{"formula": "TiPdP", "case": "(001) film, about 11 Å thick (on the ordered crystal's own axes), with Hf for the outermost Ti", "xc": "DFT-PBEsol", "average nearest-neighbor distance ⟨dNN⟩ [angstrom]": 2.456, "height difference Δz between the highest and lowest atoms [angstrom]": 9.746, "minimum distance d_min from a substitution site to any atom in the rest of the slab [angstrom]": 2.588}
{"formula": "cubic intermetallic MgZrRhZn", "sg": "F-43m", "case": "neutral point defect Rh_Zr, supercell size: 32 atoms", "xc": "DFT-PBEsol", "DOS within ~0.4 eV of EF [states/eV per atom]": 0.573}
{"formula": "hexagonal strontium rhodium nitride (Sr3RhN3)", "sg": "P6_3/m", "case": "neutral point defect Sr_i, supercell size: 28 atoms", "xc": "r2SCAN+SOC", "DOS within ~0.4 eV of EF [states/eV per atom]": 0.552}
{"formula": "Cd3Zn3S2Se4", "sg": "P3m1", "xc": "DD-RSH-CAM", "theoretical maximum gap around the Fermi energy [eV]": 2.246, "theoretical E_LUMO − E_HOMO [eV]": 2.246}
{"formula": "rhombohedral tristrontium dibismuthide", "sg": "R-3", "case": "point defect Te_Bi, x_Te = 8.33%", "xc": "DFT-r2SCAN", "M_tot per cell [μB]": 0.993, "largest on-site spin moment [μB]": 0.047}
{"formula": "orthorhombic yttrium fluoroselenide", "sg": "Pnma", "case": "neutral point defect Vac_Se, supercell size: 24 atoms", "xc": "HSEsol", "theoretical maximum gap around the Fermi energy [eV]": 1.913, "theoretical E_LUMO − E_HOMO [eV]": 0.712}
{"formula": "In2AlGaS3Se", "case": "2D sheet", "xc": "DFT-PBEsol", "remark": "doubtful", "directionally averaged hole effective mass (harmonic mean) [mₑ]": 4.452}
{"formula": "intermetallic Nb3W4Mo4", "case": "(100)-cut slab, around 14 Å in thickness, indices relative to the ordered structure's axes", "xc": "DFT-PBEsol", "cell parameter a [angstrom]": 2.747, "lattice parameter b [angstrom]": 4.482, "average nearest-neighbor distance ⟨dNN⟩ [angstrom]": 2.660, "height difference Δz between the highest and lowest atoms [angstrom]": 12.63}